First-principles data

crystal	space group	system	functional	remark	initial-state Sb 3d core-level binding-energy shift relative to the perfect crystal, averaged over 3 atoms 4.7 Å from the defect center [eV]
zinc-blende GaSb	F-43m	Ga on Sb's site next to interstitial H, charge -1	r2SCAN meta-GGA	such values missed their lab check, which had only other elements; one k-point can split like atoms by about 0.3 eV	-0.28